With DFT (LDA), we obtain for the (11-20) surface plane of Mg-Ir-Ag compound Mg6Ir2Ag (P-3m1, no. 164) (film 4.5 angstroms in thickness) (remark: doubtful: it includes the strain energy of another functional's geometry) a surface energy of 1.18 J m-2.
With HSE03, we obtain for Ag2CaGeSi(100) (I4mm, no. 107) (film 8.5 angstroms in thickness) (remark: doubtful: it includes the strain energy of another functional's geometry) a surface energy of 0.99 J m-2.
With DFT-HSE06, we obtain for the (110) surface plane of Sc-Hf-Zn compound ScHfZn2 (Fm-3m, no. 225) (film 4.6 angstroms in thickness) (remark: doubtful: it includes the strain energy of another functional's geometry) a surface energy of 1.48 J m-2.
Calculations on the (110) surface plane of Ir-Rh-Al compound IrRhAl2 (Fm-3m, no. 225) (film 4.2 angstroms in thickness) with r2SCAN+SOC yield a surface energy of 2.26 J m-2.
Calculations on GeSe2Te3Y6(010) (C2/m, no. 12) (film 6.2 angstroms in thickness) with DFT-HSE06 (remark: doubtful: it includes the strain energy of another functional's geometry) yield a surface energy of 0.79 J m-2.
With SG4, we obtain for the (110) surface of NiSn6Bi (C2/m) (17.1 Å film) (remark: doubtful: it includes the strain energy of another functional's geometry) a surface energy of 0.62 J m-2.
Calculations on the (100) surface plane of magnesium zinc oxide (Mg3ZnO4) (P4/nmm, no. 129) (film 7.5 angstroms in thickness) with DFT-HSE06 yield a surface energy of 2.17 J m-2.
Calculations on the (11-20) surface plane of Mn-Fe compound Mn3Fe4 (R3m, no. 160) (film 4.9 angstroms in thickness) with DFT-r2SCAN (remark: not the ground state) yield a surface energy of 1.90 J m-2.
Calculations on the (001) surface plane of cobalt chromium phosphide (CoCrP2) (P21/m, no. 11) (film 5.8 angstroms in thickness) with DFT-HSE06 (remark: doubtful: it includes the strain energy of another functional's geometry) yield a surface energy of 0.87 J m-2.
With GAM, we obtain for the (10-10) surface plane of Yb-Zn-Pb compound YbZnPb (P63mc, no. 186) (film 16.3 angstroms in thickness) (remark: doubtful: it includes the strain energy of another functional's geometry) a surface energy of 0.63 J m-2.
With DFT-PBEsol, we obtain for the (100) surface plane of strontium cadmium germanide (SrCd2Ge2) (I4/mmm, no. 139) (film 6.7 angstroms in thickness) a surface energy of 0.79 J m-2.
Calculations on the (100) surface plane of Pt-Cu compound Pt2Cu (Cmcm, no. 63) (film 5.6 angstroms in thickness) with r2SCAN+SOC (remark: doubtful: it includes the strain energy of another functional's geometry) yield a surface energy of 2.04 J m-2.
Calculations on the (11-20) surface plane of rubidium sodium mercury bromide (RbNaHg2Br6) (R-3, no. 148) (film 10.7 angstroms in thickness) with DFT-PBEsol (remark: doubtful: the cells may differ in a second way, such as a distortion that only some of them made, so their differences needn't come from the stated change) yield a surface energy of 0.09 J m-2.
Calculations on the (110) surface plane of Sr-Mg-La compound SrMg3La2 (P4/mmm, no. 123) (film 11.3 angstroms in thickness) with MACE-MPA-0 (machine-learned potential) yield a surface energy of 0.58 J m-2.
Calculations on the (100) surface plane of cesium chloride (CsCl2) (I4/mmm, no. 139) (film 9.4 angstroms in thickness) with DFT-r2SCAN yield a surface energy of 0.24 J m-2.
Calculations on the (110) surface of MgLa2 (P4/mmm) (7.9 Å film) with DFT-r2SCAN yield a surface energy of 0.76 J m-2.
Calculations on the (101) surface plane of Pt-Au-Sn compound PtAuSn4 (P4/mmm, no. 123) (film 3.8 angstroms in thickness) with N12 (remark: doubtful: it includes the strain energy of another functional's geometry) yield a surface energy of 0.47 J m-2.
With DFT-PBEsol, we obtain for the (001) surface plane of Hf-Pd-Al compound HfPd8Al2 (Immm, no. 71) (film 12.2 angstroms in thickness) a surface energy of 1.77 J m-2.
With DFT-r2SCAN, we obtain for the (10-10) surface plane of Au-Cu-Sn compound Au5CuSn6 (P-31m, no. 162) (film 12.9 angstroms in thickness) a surface energy of 0.68 J m-2.
With PET-OMat-S (machine-learned potential), we obtain for the (001) surface plane of Ru-Pd-Ga compound Ru5PdGa6 (Immm, no. 71) (film 6.4 angstroms in thickness) a surface energy of 1.56 J m-2.
Calculations on the (11-20) surface plane of Ta-Cu compound TaCu2 (P6/mmm, no. 191) (film 6.3 angstroms in thickness) with PET-OMat-S (machine-learned potential) yield a surface energy of 2.05 J m-2.
With DFT-r2SCAN, we obtain for the (11-20) surface of ScSnO2 (R-3m) (8.0 Å film) a surface energy of 1.11 J m-2.
With DFT-r2SCAN, we obtain for the (110) surface plane of Ba-Sr-In compound BaSrIn (F-43m, no. 216) (film 11.5 angstroms in thickness) a surface energy of 0.45 J m-2.
With PET-MAD-S 1.6 (machine-learned potential), we obtain for the (100) surface plane of cesium potassium palladium hydride (CsKPdH4) (I-4m2, no. 119) (film 6.1 angstroms in thickness) a surface energy of 0.17 J m-2.